First-principles data

Task: estimate the LAK on r²SCAN geometries result for an O atom (bonded to 1 In, 2 Ga and 1 Zn; 3.50 Å from the defect) at interstitial H (charge -1; as H on metal; nearest metals In at 1.9 Å, In at 2.0 Å, Zn at 2.2 Å, Ga at 3.2 Å and Zn at 3.3 Å) in amorphous InGaZnO4 of low density (5.53 g/cm³) (remark: such values missed their lab check; a learned potential made the glass; usually not the lowest form at this charge).
Answer: ¹⁷O QCC (C_Q) 2.34 MHz